Computed values

G0W0 with the Bethe-Salpeter equation (from r²SCAN) run on NaNd(CO₃)₂ [Pmc2₁] (remark: estimated for the indirect exciton, with the direct one at 6.03 eV; 4f levels left out) finished: theoretical optical gap by G0W0 and the Bethe-Salpeter equation = 5.87 eV
r²SCAN+rVV10 run on Sr2PbO4-type cadmium stannate finished: formation energy = -1.62 eV per atom
r²SCAN+rVV10 run on ScIrGe [Pnma], (101) face finished: surface energy = 1.86 J/m²
r²SCAN+U+rVV10 run on Ba₂CuF₆ [Cmce], (311) face finished: ionization energy = 6.90 eV
r²SCAN+rVV10 run on HfW17Se36 [P-6m2] finished: shear modulus = 36 GPa, Young's modulus = 88 GPa
HSE06, as a correction to r²SCAN run on Pb₂PrSbO₆ [R3̄], (011̄2) face (remark: 4f levels left out) finished: electron affinity by HSE06 = 1.83 eV, ionisation energy by HSE06 at the most stable face = 5.81 eV
HSE06, as a correction to r²SCAN+rVV10 run on Cu₂HgGeTeS₃ [Cm], (110) face (remark: from the mean of two faces 0.6 eV apart; a learned potential puts a cut that couldn't be used 0.08 J/m² lower) finished: ionisation energy by HSE06 = 5.19 eV, electron affinity by HSE06 at the most stable face = 4.17 eV
r²SCAN+U, scaled to measurement run on CaSi₂O₅ [P1̄] finished: energy of Mn²⁺'s emission from r2SCAN+U = 2.27 eV
r²SCAN+rVV10 run on Ag₂HgSnTe₄ [I4̄], (116) face (remark: perhaps lowered by a distortion) finished: surface energy = 0.42 J/m²
r²SCAN+U+rVV10 run on Cu2FeO4 [Imma] finished: magnetic moment = 0.00 μB per atom
DFT (r2SCAN) run on Mg5GaSn [C2/m] finished: volume = 21.5 Å³ per atom
the study of doping limits (r²SCAN, against HSE06's band edges) run on AgMg₂AlTe₄ [I4̄2m] finished: n-type doping limit below the conduction-band bottom = 0.926 eV, p-type doping limit above the valence-band top = 0.53 eV
the study of a defect (r²SCAN, against HSE06's band edges) run on c-zirconium(IV) nitride [I4̄3d], Zn interstitial defect finished: defect's formation energy in mid-gap, under the growth that favours it = 5.70 eV, interstitial's formation energy in mid-gap, from its element = 5.36 eV
DFT (r2SCAN) run on tetragonal Nb₃Si, B interstitial defect finished: binding energy of one added B atom = -0.12 eV, volume that one added B atom takes up = 6.7 Å³, change of the cell's net moment with one B atom added = 0.00 μB
r²SCAN+rVV10 run on NaAlH4 [I41/a] finished: magnetic moment = 0.00 μB per atom
r²SCAN+rVV10 run on CuAl₃As₂Se₂ [P4̄m2] finished: bulk modulus = 75 GPa
DFT (r2SCAN) run on Ra₃In₂(PO₄)₄ [P2₁/c], (100) face (remark: may be polar) finished: surface energy = 1.28 J/m²
DFT (r2SCAN) run on CuIn₅Se₄S₄ [F4̄3m], (110) face finished: surface energy = 0.30 J/m²
hybrid DFT (HSE06) run on Rb2HfW3O12 [R-3m] finished: theoretical least direct gap = 4.01 eV
DFT (r2SCAN) run on Li₂ZnSnTe₄ [I4̄2m] finished: volume = 31.2 Å³ per atom
G0W0 from r²SCAN (with r²SCAN's spin-orbit coupling added) run on Sr₆HfO₈ [Fm3̄m] finished: theoretical least direct gap by G0W0 with spin-orbit coupling = 5.77 eV, theoretical excess of the least direct gap over the band gap by G0W0 with spin-orbit coupling = 0.00 eV
DFT (r2SCAN) run on VCu63 [Fm-3m] finished: largest atomic moment = 2.00 μB, magnetisation = 0.05 T, size of the spin polarisation at Fermi level = 4 %, lead of parallel spins over the best other order = 95 meV per magnetic atom
DFT (r2SCAN) run on CuGa5Se8 [C2] finished: theoretical band gap = 0.68 eV
r²SCAN+rVV10 run on BiIn₃Te₄ [I4/mmm], Li interstitial defect (remark: sensitive to the k-mesh) finished: binding energy of one added Li atom = 0.64 eV, voltage for one added Li atom = 0.64 V